DFT results

## Ga2Pd5Mg (No. 139)
DFT (r2SCAN) results
ε″ (interband, 3 eV): 11
ε″ (interband, 5 eV): 6.1

## Zr2TaC3 (Pnma)
DFT (r2SCAN) results
ε″ (interband, 0.5 eV): 28
ε″ (interband, 0.75 eV): 11
ε″ (interband, 1 eV): 6.7
ε″ (interband, 1.25 eV): 5.4
ε″ (interband, 1.5 eV): 5.1
ε″ (interband, 2 eV): 6.3

## Zr2Ti2In (I4/mmm)
DFT (r2SCAN) results
ε″ (interband, 0.5 eV): 43
ε″ (interband, 0.75 eV): 32
ε″ (interband, 1 eV): 39
ε″ (interband, 1.25 eV): 41
ε″ (interband, 1.5 eV): 33
ε″ (interband, 2 eV): 21

## ordered Mg0.25Zn0.75Au (No. 123)
DFT (r2SCAN) results
ε″ (interband, 3 eV): 5.8
ε″ (interband, 5 eV): 3.1

## AlZn2Pd3 (No. 164)
DFT (r2SCAN) results
ε″ (interband, 0.5 eV): 34
ε″ (interband, 0.75 eV): 10
ε″ (interband, 1 eV): 4.9
ε″ (interband, 1.25 eV): 3.0
ε″ (interband, 1.5 eV): 2.3
ε″ (interband, 2 eV): 3.7

## HfZrCu (Cmcm)
DFT (r2SCAN) results
ε″ (interband, 3 eV): 15
ε″ (interband, 5 eV): 10

## AgRh5Sc6 (No. 71)
DFT (r2SCAN) results
ε″ (interband, 3 eV): 7.0
ε″ (interband, 5 eV): 12

## Sn2In15Ba2 (No. 166)
DFT (r2SCAN) results
ε″ (interband, 0.5 eV): 231
ε″ (interband, 0.75 eV): 129
ε″ (interband, 1 eV): 78
ε″ (interband, 1.25 eV): 53
ε″ (interband, 1.5 eV): 39
ε″ (interband, 2 eV): 24

## PbIn2AgBa (No. 107)
DFT (r2SCAN) results
ε″ (interband, 0.5 eV): 73
ε″ (interband, 0.75 eV): 25
ε″ (interband, 1 eV): 21
ε″ (interband, 1.25 eV): 25
ε″ (interband, 1.5 eV): 32
ε″ (interband, 2 eV): 22

## Ga8Mg3 (No. 71)
DFT (r2SCAN) results
ε″ (interband, 0.5 eV): 44
ε″ (interband, 0.75 eV): 40
ε″ (interband, 1 eV): 37
ε″ (interband, 1.25 eV): 29
ε″ (interband, 1.5 eV): 29
ε″ (interband, 2 eV): 31

## PtSc2Ge2 (No. 127)
DFT (r2SCAN) results
ε″ (interband, 3 eV): 19
ε″ (interband, 5 eV): 11

## CuNiHf (No. 65)
DFT (r2SCAN) results
ε″ (interband, 0.5 eV): 18
ε″ (interband, 0.75 eV): 15
ε″ (interband, 1 eV): 14
ε″ (interband, 1.25 eV): 13
ε″ (interband, 1.5 eV): 13
ε″ (interband, 2 eV): 16

## Al5Zn3Ca2 (No. 72)
DFT (r2SCAN) results
ε″ (interband, 3 eV): 24
ε″ (interband, 5 eV): 4.6

## omega-iron (No. 191)
DFT (r2SCAN) results
ε″ (interband, 3 eV): 15
ε″ (interband, 5 eV): 5.3

## Pt4La2LiSi3 (No. 115)
DFT (r2SCAN) results
ε″ (interband, 3 eV): 9.3
ε″ (interband, 5 eV): 8.5

## TiRh3Ge2 (P63/mmc)
DFT (r2SCAN) results
ε″ (interband, 0.5 eV): 23
ε″ (interband, 0.75 eV): 25
ε″ (interband, 1 eV): 29
ε″ (interband, 1.25 eV): 25
ε″ (interband, 1.5 eV): 21
ε″ (interband, 2 eV): 27